Computed values

[r2SCAN with half a core hole] amorphous indium gallium zinc oxide with an atomic ratio of In:Ga:Zn = 3:1:1, O atom (neighbours Ga at 1.89 Å (which has 5 O), In at 2.03 Å (4 O), In at 2.17 Å (5 O); 2.61 Å from the defect) at an O vacancy (charge +2; the missing O was bonded to 4 In; nearest metals In at 2.4 Å, Ga at 2.4 Å, In at 2.6 Å, In at 2.7 Å and In at 2.7 Å), broadening = 1 eV, energy calibrated to expt. ZnO peak (remark: such values missed their lab check; a learned potential made the glass; the structure isn't a minimum in HSE06): onset of the O K-edge absorption (where the cross-section reaches 0.25 Mb) = 531.21 eV, centroid of the O K-edge absorption (over 528 to 548 eV) = 538.38 eV, peak energy of the O K-edge absorption (1st of 3 peaks) = 534.7 eV, peak energy of the O K-edge absorption (2nd of 3 peaks) = 538.8 eV, peak energy of the O K-edge absorption (3rd of 3 peaks) = 546.7 eV
[r2SCAN with a full core hole] amorphous InGaZnO4, O atom (neighbours Zn at 1.90 Å (which has 3 O), Zn at 2.00 Å (4 O), Zn at 2.01 Å (4 O), In at 2.18 Å (6 O)), defect-free, quenched sample 8, 1 eV broadening, energy scale calibrated to ZnO's measured peak (remark: such values missed their lab check; a learned potential made the glass): onset of the O K-edge absorption (where the cross-section reaches 0.25 Mb) = 532.08 eV, centroid of the O K-edge absorption (over 528 to 548 eV) = 538.63 eV, peak energy of the O K-edge absorption (1st of 3 peaks) = 533.5 eV, peak energy of the O K-edge absorption (2nd of 3 peaks) = 537.0 eV, peak energy of the O K-edge absorption (3rd of 3 peaks) = 545.8 eV
[LAK with a full core hole on r2SCAN geometries] amorphous indium gallium zinc oxide with an atomic ratio of In:Ga:Zn = 5:1:6, O atom (neighbours Zn at 1.98 Å (which has 4 O), In at 2.03 Å (4 O), In at 2.31 Å (7 O), In at 2.35 Å (6 O)), non-defective cell, melt-quench realization 2, spectrum broadened by 1 eV, photon energies calibrated using the experimental ZnO peak (remark: such values missed their lab check; a learned potential made the glass): onset of the O K-edge absorption (where the cross-section reaches 0.25 Mb) = 530.58 eV, centroid of the O K-edge absorption (over 528 to 548 eV) = 538.57 eV, peak energy of the O K-edge absorption (1st of 3 peaks) = 533.0 eV, peak energy of the O K-edge absorption (2nd of 3 peaks) = 538.2 eV, peak energy of the O K-edge absorption (3rd of 3 peaks) = 546.1 eV
[LAK with a full core hole on r2SCAN geometries] a-InGaO (In:Ga = 1:1), O atom (neighbours Ga at 1.83 Å (which has 4 O), Ga at 1.83 Å (4 O), In at 2.11 Å (6 O)), non-defective cell, melt-quench realization 1, spectrum broadened by 1 eV, photon energies calibrated using the experimental ZnO peak (remark: such values missed their lab check; a learned potential made the glass): onset of the O K-edge absorption (where the cross-section reaches 0.25 Mb) = 532.78 eV, centroid of the O K-edge absorption (over 528 to 548 eV) = 538.62 eV, peak energy of the O K-edge absorption (1st of 2 peaks) = 534.8 eV, peak energy of the O K-edge absorption (2nd of 2 peaks) = 537.4 eV